Calculated properties

Zn2Sb (space group P4/nmm) was studied in DFT-PBEsol, where its density of states within about 0.2 eV of the Fermi level equals 0.358 states/eV per atom. TiWCu2 (space group P4/mmm) was studied in DFT-PBE, where its density of states within about 0.2 eV of the Fermi level equals 1.032 states/eV per atom and its mean Fermi velocity equals 3.342 10⁵ m/s. Within SCAN, ordered Zr0.25Ti0.75Si (space group Pmm2) is found to have a density of states within about 0.2 eV of the Fermi level of 0.428 states/eV per atom. Within WC, eta carbide (Fe2C) (ferromagnetically ordered) is found to have a density of states within about 0.2 eV of the Fermi level of 0.812 states/eV per atom, a spin polarisation near the Fermi level of -50.40 % and a largest spin moment on one atom of 1.520 μB. Within DFT (LDA), LaTl3 (space group Pm-3m) (fixed LaIn3 cell) is found to have a density of states within about 0.2 eV of the Fermi level of 0.505 states/eV per atom. Within PW91, L12 AgPt3 (space group Pm-3m) (-1.5% uniaxial strain along [001]) is found to have a density of states within about 0.2 eV of the Fermi level of 0.930 states/eV per atom and a mean Fermi velocity of 4.195 10⁵ m/s. Within PBE+D4, BaCuGaP2 (space group I-4m2) (applied [100]–[001] shear of +1.12%) (remark: doubtful) is found to have a density of states within about 0.2 eV of the Fermi level of 0.097 states/eV per atom. Within DFT-r2SCAN, rock-salt ZrS (space group Fm-3m) is found to have a density of states within about 0.2 eV of the Fermi level of 0.591 states/eV per atom and a mean Fermi velocity of 8.657 10⁵ m/s. FeCl2 (ferrous chloride) (space group P4_2/mnm) was studied in DFT-PBE (remark: not the ground state; doubtful), where its density of states within about 0.2 eV of the Fermi level equals 1.297 states/eV per atom. AuHgPbP2 (space group Cm) (-2.4% [001] uniaxial strain) was studied in DFT-PBE, where its density of states within about 0.2 eV of the Fermi level equals 0.372 states/eV per atom. MnFe3 (space group P4/mmm) was studied in DFT (LDA), where its density of states within about 0.2 eV of the Fermi level equals 1.115 states/eV per atom, its mean Fermi velocity equals 2.414 10⁵ m/s, its spin polarisation near the Fermi level equals 40.14 % and its largest spin moment on one atom equals 2.198 μB. Within BLYP, Hf4ZrN5 (space group I4/mmm) is found to have a density of states within about 0.2 eV of the Fermi level of 0.314 states/eV per atom.